Computed values

- Cs$_2$BaSrTe$_2$F$_2$ (#99): DFT (LDA) (remark: doubtful: the cell and its end members may not have kept one structure) CsBaTeF–CsSrTeF mixing energy (P4/nmm endmembers as reference) 5.070 meV/atom